Within r²SCAN, the Zr$_{Al}$–Be$_{Al}$ complex in wurtzite aluminum nitride (lowest-energy structure taken separately for each charge) (remark: not checked against measurements) is found to have a (0/-1) CTL above the VBM of 4.48 eV, a ∂(ε(0/-1) − E$_{VBM}$)/∂P of 11 meV/GPa and a d(E$_{C}$ − E$_{T}$)/dp, 0/-1 level of 31 meV/GPa.